First-principles data

Q: What does HSE06 give for the rhombohedral In2Te3 (10-11) surface in R-3c (thickness t = 6.1 Å) (remark: doubtful: it includes the strain energy of another functional's geometry)?
A: The specific surface energy is 0.1 J/m2.

Q: What does MACE-MPA-0 (machine-learned potential) give for orthorhombic Sc2Co2Si in Immm?
A: The shear modulus (VRH average) is 43.69 GPa, the Young's modulus (Voigt–Reuss–Hill average) is 116.3 GPa, the Poisson's ratio νH in the Hill approximation is 0.332, the longitudinal wave velocity of the polycrystalline aggregate is 5.772 km/s, the aggregate shear-wave velocity VS is 2.898 km/s and the Debye temperature (elastic) is 391.9 K.

Task: estimate the r2SCAN result for Na substituting for Ge (site 2 of 3) in IrGe4 in P3121 (1 in 24).
Answer: length of lattice vector a 6.261 angstrom, unit-cell parameter c 7.867 angstrom, doped-site bond distance d_avg, averaged over the 4 nearest neighbours 2.849 angstrom and volume change per atom 1.708 %

Q: What does r2SCAN give for Bi substituting for Hg (site 2 of 2) in Hg2SiS4 in I-4 (1 in 10)?
A: The length of lattice vector a is 5.544 angstrom, the unit-cell parameter c is 10.91 angstrom, the doped-site bond distance d_avg, averaged over the 4 nearest neighbours is 2.722 angstrom and the volume change per atom is 2.793 %.